Computed values

MoCl5 adsorbed on a full inhibitor layer of butylphosphonic acid (bound by BuPO3H2 → PC4H10O3* + ½ H2; 5.6 per nm²) on bare (100) face of TiN (1.78 nm² cell) was studied in r2SCAN+rVV10 (remark: the adsorbed precursor is ionized, so this holds only at about one per cell), where its closest Cl···H contact, Cl of the molecule to H of an inhibitor equals 2.61 Å, its elevation of the precursor's Mo above the highest non-hydrogen atom of the undisturbed layer equals 2.7 Å and its Bader charge of the adsorbate equals -0.63 e. Within r2SCAN+rVV10, MoCl5 adsorbed on a full inhibitor layer of acetic acid (bound by AcOH → C2H3O2* + ½ H2; 7.6 per nm²), less one molecule per cell, on clean (0001) facet of Ru (1.57 nm² cell) (remark: the adsorbed precursor is ionized, so this holds only at about one per cell) is found to have a closest Cl···H contact, Cl of the molecule to H of an inhibitor of 2.55 Å, an elevation of the precursor's Mo above the highest non-hydrogen atom of the undisturbed layer of 2.3 Å and a Bader charge of the adsorbate of -0.81 e. MoCl5 adsorbed on a full inhibitor layer of butylphosphonic acid (bound by BuPO3H2 → PC4H10O3* + ½ H2; 5.4 per nm²) on clean (110) facet of W (1.48 nm² cell) was studied in r2SCAN+rVV10 (remark: the adsorbed precursor is ionized, so this holds only at about one per cell), where its closest Cl···H contact, Cl of the molecule to H of an inhibitor equals 2.72 Å, its elevation of the precursor's Mo above the highest non-hydrogen atom of the undisturbed layer equals 2.0 Å and its Bader charge of the adsorbate equals -0.74 e. Within r2SCAN+rVV10, MoCl5 adsorbed on a full inhibitor layer of butylphosphonic acid (bound by BuPO3H2 → PC4H10O3* + ½ H2; 5.9 per nm²), less one molecule per cell, on clean (110) facet of Mo (1.54 nm² cell) (remark: the adsorbed precursor is ionized, so this holds only at about one per cell; the reference layer relaxed to a lower form) is found to have a closest Cl···H contact, Cl of the molecule to H of an inhibitor of 2.63 Å, an elevation of the precursor's Mo above the highest non-hydrogen atom of the undisturbed layer of 1.6 Å and a Bader charge of the adsorbate of -0.83 e. MoCl5 adsorbed on a full inhibitor layer of butanethiol (bound by BuSH → C4H9S* + ½ H2; 6.1 per nm²) on clean (111) facet of Cu (1.48 nm² cell) was studied in r2SCAN+rVV10 (remark: the adsorbed precursor is ionized, so this holds only at about one per cell), where its closest Cl···H contact, Cl of the molecule to H of an inhibitor equals 2.82 Å, its elevation of the precursor's Mo above the highest non-hydrogen atom of the undisturbed layer equals 3.6 Å and its Bader charge of the adsorbate equals -0.56 e.